DFT results

- GB diffusion of O in the Σ5 (210)[001] symmetric tilt GB of fcc Au: PBEsol (remark: the same calculation in r2SCAN missed its lab check) energy of the substitutional O above the most stable state of O there 0.05 eV, energy of the interstitial O above the most stable state of O there 0.00 eV